Calculated properties

DFT-r2SCAN predicts that charge-compensated Y/Sc co-doped polar orthorhombic Hf0.5Zr0.5O2 (Pca2_1) with Y on 6.25% and Sc on 6.25% of cation sites and vacancies on 3.12% of O sites (stress-free, one quasi-random Hf14Zr14Y2Sc2O62 cell) (remark: not checked against measurements; the polar phase is strongly distorted) has a calculated band gap (counting any defect levels) of 4.26 eV.

HSE06 on r2SCAN+rVV10 geometries predicts that layered hexagonal (held flat) AlN with Sc on 8.33% of the cation sites (clamped to the wurtzite phase's (0001) plane at -3% biaxial strain, one quasi-random Al44Sc4N48 cell) (remark: this method missed its lab check) has a calculated band gap (counting any defect levels) of 3.98 eV.

HSE06 on r2SCAN+rVV10 geometries predicts that layered hexagonal (held flat) Al0.75Sc0.25N with Ca on 18.8% of the cation sites and compensating vacancies on 6.25% of the N sites (stress-free, one quasi-random Al27Sc12Ca9N45 cell) (remark: this method missed its lab check) has a calculated band gap (counting any defect levels) of 1.82 eV.

DFT-r2SCAN predicts that antipolar orthorhombic (Pbca) ZrO2 (clamped to the polar phase's (001) plane at -2% biaxial strain, in its own lowest orientation) (remark: not checked against measurements) has a calculated band gap of 4.30 eV.

DD-PBE0 on r2SCAN+rVV10 geometries predicts that the anatase polymorph of TiO2 ((101) film at -3% biaxial strain, space group C2/m) (remark: not checked against measurements) has a calculated band gap of 3.60 eV.

HSE06 on r2SCAN+rVV10 geometries gives anatase-type TiO2 with Ti-site co-doping by 2 Al and 1 Mo per 8 formula units (lowest arrangement found, stress-free, space group Cm) (remark: not checked against measurements) a calculated band gap of 3.42 eV.

DFT (LDA) gives the polar Pca2₁ phase of Hf0.5Zr0.5O2 with 3.12 cat.% Ca and compensating vacancies on 1.56% of O sites ((001) film at +1% biaxial strain, one quasi-random Zr16Hf15CaO63 cell) (remark: not checked against measurements) a calculated band gap (counting any defect levels) of 3.50 eV.

DFT (LDA) gives the polar AbA BcB configuration of parallel bilayer WSe2 (under a vertical pressure of 1 GPa, sites lettered from the bottom, anions in capitals) (remark: not checked against measurements) a calculated band gap of 1.20 eV.

HSE06 on r2SCAN+rVV10 geometries gives Mg-Zr co-doped h-BN-like GaN (16.7% Mg, 16.7% Zr of cation sites), constrained to be planar (stress-free, one quasi-random Ga32Mg8Zr8N48 cell) (remark: this method missed its lab check) a calculated band gap (counting any defect levels) of 2.40 eV.

HSE06 on r2SCAN+rVV10 geometries gives a 180° ferroelectric domain wall lying in the (31-40) plane of wurtzite AgI (an IDB* with a kink every 3½ cells, whose step moves those kinks) (remark: not checked against measurements; small changes of the gap are unreliable) a calculated band gap (of a single domain, on the supercell's k-mesh) of 2.53 eV, a calculated band gap (with the walls, on the supercell's k-mesh) of 2.47 eV, a valence band edge relative to a single domain's of -0.02 eV and a conduction band edge relative to a single domain's of -0.08 eV.

HSE06 on r2SCAN+rVV10 geometries predicts that wurtzite AlN co-doped with Li (4.17% of cation sites) and Ti (8.33% of cation sites) (stress-free, one quasi-random Al42Ti4Li2N48 cell) (remark: this method missed its lab check) has a calculated band gap (counting any defect levels) of 3.43 eV.

HSE06 on r2SCAN+rVV10 geometries gives ZrO2 + 3.12 at.% Sr (cation basis), orthorhombic Pbca, antipolar, with 1.56% of O sites empty to balance the dopant charge (clamped to the polar phase's (001) plane at -3% biaxial strain, in its own lowest orientation, one quasi-random Zr31SrO63 cell) (remark: not checked against measurements) a calculated band gap (counting any defect levels) of 5.41 eV.

DFT-HSE06 predicts that wurtzite-type Al0.75Sc0.25N containing 4.17 at.% substitutional phosphorus on an anion basis (stress-free, one quasi-random Al36Sc12P2N46 cell) (remark: this method missed its lab check) has a calculated band gap (counting any defect levels) of 3.89 eV.

DD-PBE0 on r2SCAN+rVV10 geometries gives tin-alloyed rutile TiO2 containing 1 Sn in place of Ti per 8 formula units ((101) film clamped to the lattice of IrO2, space group P-1) (remark: not checked against measurements; for one orientation of the dopants) a calculated band gap of 3.25 eV.

HSE06 on r2SCAN+rVV10 geometries predicts that zinc blende AlN with Sc on 8.33% of the cation sites (stress-free, one quasi-random Al44Sc4N48 cell) (remark: this method missed its lab check) has a calculated band gap (counting any defect levels) of 4.49 eV.

HSE06 on r2SCAN+rVV10 geometries predicts that tetragonal P42/nmc Hf0.5Zr0.5O2 with Al substituting 6.25% of the cation sites and charge-compensating vacancies on 1.56% of the O sites (clamped to the polar phase's (111) plane at -2% biaxial strain, in its own lowest orientation, one quasi-random Hf15Zr15Al2O63 cell) (remark: not checked against measurements; the tetragonal cell is distorted, and is tetragonal only on average) has a calculated band gap (counting any defect levels) of 5.63 eV.